Calculated properties

| Formula | Space group | System | Theory | Remark | Formation energy [eV per atom] |
|---|---|---|---|---|---|
| Ga3Al2Sb5 | R3m | - | PBE | - | -0.16 |
| GeSb2Te4 | R3m | sheet, 1 layer | r2SCAN+rVV10 | doubtful: it includes the strain energy of another functional's geometry | -0.05 |